{"compound": "vanadium iron silicide (VFeSi2)", "space_group": "Immm, No. 71", "method": "r²SCAN", "magnetization M [μ_B/atom]": 0.00}
{"compound": "HgSbAs", "space_group": "R3m", "method": "r2SCAN+rVV10", "Hg 5d orbital occupancy per atom": 10, "mercury 5d band centre (filled states only, Fermi level at zero) [eV]": -6.83, "Sb 5s orbital occupancy per atom": 1.8, "antimony 5s band centre (filled states only, Fermi level at zero) [eV]": -9.54, "Sb 5p orbital occupancy per atom": 3.1, "antimony 5p band centre (filled states only, Fermi level at zero) [eV]": -3.94}
{"compound": "intermetallic Ag2Au4Sn", "space_group": "Cmmm, No. 65", "method": "r²SCAN", "volume per atom [Å³/atom]": 20.0}
{"compound": "francium sodium mercury selenide (FrNaHgSe2)", "space_group": "Cmme, No. 67", "method": "r2SCAN+rVV10", "electron band mass [m0]": 0.34}